Computed values

| Crystal | Functional | Remark | Transition-state energy relative to the adsorbed reactant [eV] |
|---|---|---|---|
| the reaction CH3C(C)C(C)CH3* → CH3C(C)CCH3* + C* on Ru(0001) | rev-vdW-DF2 | this method missed its lab check | 1.28 |